## EtI adsorbed on bare Ru(0001), molecularly adsorbed at 0.99 per nm²
r2SCAN+rVV10 results
remark: this method missed its lab check; at best metastable, as a reacted form is lower in r2SCAN+rVV10
energy of adsorption, negative when adsorption is favorable: -1.62 eV

## Cl₂ on an a-SiO₂ surface with an OH density of 4.1 nm⁻², molecularly adsorbed at 0.69 per nm²
r2SCAN+rVV10 results
remark: this method missed its lab check; one small patch, and a learned potential made the glass; the surface is metastable, as it has a lower form
energy of adsorption, negative when adsorption is favorable: -0.46 eV

## AlHMe2 adsorbed on fluorinated α-Al2O3(0001), with 15.3 bridging F per nm², molecularly adsorbed at 0.73 per nm²
rev-vdW-DF2//r2SCAN+rVV10 results
remark: not checked against measurements; counts from the monomer, though the vapour can be largely dimers
energy of adsorption, negative when adsorption is favorable: -0.32 eV

## Hf(MeCp)2Me(OMe) adsorbed on amorphous HfO2 with 6.7 OH per nm², molecularly adsorbed at 0.42 per nm²
ωB97M-V//r2SCAN+rVV10 results
remark: not checked against measurements; one small patch, and a learned potential made the glass
energy of adsorption, negative when adsorption is favorable: -1.64 eV